{"formula": "C10H14O5", "sg": "P-1", "xc": "HSE06", "theoretical least direct gap [eV]": 4.53, "theoretical band gap with spin-orbit coupling [eV]": 4.53}
{"formula": "O5 Si1 Sr1 Zr1", "sg": "C2/c", "xc": "HSE06", "theoretical least direct gap [eV]": 6.14, "theoretical band gap with spin-orbit coupling [eV]": 6.10}